Calculated properties

With LAK, we obtain for tetragonal Ba2Mg2As2O (I4/mmm, No. 139) a calculated band gap E_g of 0.79 eV. Calculations on hexagonal Ru5Pt3 (P-6m2, No. 187) with LDA yield an electronic density of states near the Fermi level (within about 0.2 eV) of 1.109 states/eV per atom.